DFT results

We ran r²SCAN on O2Si (P3_121, No. 152) (α-quartz structure, in compression along [0001], other stresses relaxed) (remark: past the first instability in r2SCAN) and found that its compressive true stress σ_true at 24% compressive strain is 15.8 GPa.